First-principles data

rhombohedral SrGa2As2O7 in R32, No. 155, (0001)-oriented surface by r2SCAN -> surface energy σ 0.76 J/m^2
Ba2PbO4(110)/CuInSe2(103) heterostructure by r²SCAN+rVV10 with HSE06 band edges -> barrier height for holes going from Ba2PbO4 to CuInSe2 -0.931 eV, barrier height for electrons going from CuInSe2 to Ba2PbO4 0.737 eV
P-4m2 InGaAs2(100) [zincblende (110)] on F-43m SiC(100) by r²SCAN+rVV10 -> shortest interatomic distance across the interface 1.84 Å
orthorhombic barium copper oxide (Ba2CuO3) in Immm, No. 71 by r2SCAN -> computed VBM–CBM gap 0.94 eV
Nd2O2Se(01-11)/InSb(110) heterostructure by r²SCAN+rVV10 with HSE06 band edges (remark: 4f levels left out) -> barrier height for holes going from Nd2O2Se to InSb -1.54 eV, barrier height for electrons going from InSb to Nd2O2Se 1.35 eV
Al0.8125Ga0.1875N/GaN on GaN(0001) by HSE06+SOC -> barrier height for electrons going from Al0.8125Ga0.1875N to GaN -1.02 eV, computed band gap Eg of Al0.8125Ga0.1875N 4.67 eV, computed band gap Eg of GaN 3.22 eV
LaZn(110) contact on CaF2(110), coincidence cell 2 by r²SCAN+rVV10 with HSE06 band edges (remark: this method failed a lab check: a barrier's change between two metals on one substrate) -> φBn 1.46 eV, φBp 8.03 eV
Mo0.25W0.75Se2/PtTe2 van der Waals heterostructure by HSE06 with r²SCAN's spin-orbit shift -> computed band gap Eg of PtTe2 0.646 eV, computed band gap Eg of Mo0.25W0.75Se2 1.74 eV
Pnma SnS(100) on Pa-3 PtAs2(110) by r²SCAN+rVV10 -> work per unit area to separate the interface into two free surfaces 0.612 J/m^2, shortest interatomic distance across the interface 2.33 Å, interface dipole -0.616 eV
MoSeS on MoSe2 by r²SCAN+rVV10 -> binding energy per unit area 17.4 meV/Å^2, interlayer spacing 3.46 Å, interface dipole 0.0704 eV
Cu2O(110)/tetragonal GeO2(110) stack, coincidence cell 2 by r²SCAN+rVV10 -> work per unit area to separate the interface into two free surfaces 0.612 J/m^2, shortest interatomic distance across the interface 1.82 Å, interface dipole -0.486 eV
CdI2/PtTeSe van der Waals heterostructure by HSE06 with r²SCAN's spin-orbit shift -> computed band gap Eg of PtTeSe 1.13 eV, computed band gap Eg of CdI2 3.12 eV
hexagonal hafnium gallium carbide (Hf2GaC) in P6_3/mmc, No. 194, (0001)-oriented surface by r2SCAN -> surface energy σ 2.20 J/m^2
Zn(0001) contact on AgInTe2(110) by r²SCAN+rVV10 with HSE06 band edges (remark: this method failed a lab check: a barrier's change between two metals on one substrate) -> φBn 0.256 eV, φBp 0.541 eV
BAs(110)/AlP(110) stack by r²SCAN+rVV10 -> work per unit area to separate the interface into two free surfaces 1.29 J/m^2, shortest interatomic distance across the interface 2.02 Å, interface dipole 0.206 eV
Sr2Nb5O9(001)/TiSi2(010) (Fddd) stack by r²SCAN+rVV10 -> work per unit area to separate the interface into two free surfaces 1.34 J/m^2, shortest interatomic distance across the interface 2.07 Å, contact potential difference (CPD) -1.53 eV